DFT results

At the r2SCAN meta-GGA level, Pb5SnSeS5 (Pm) shows an energy of mixing ΔE_mix (reference states: Pb5SnS6 and Pb5SnSe6, both in space group P2/m) of 0.380 meV/atom.
According to DFT-LDA, Pb5SnSe4S2 (P2/m) (remark: doubtful: it includes the strain energy of another functional's geometry) has an energy of mixing ΔE_mix (reference states: Pb5SnS6 and Pb5SnSe6, both in space group P2/m) of 9.277 meV/atom.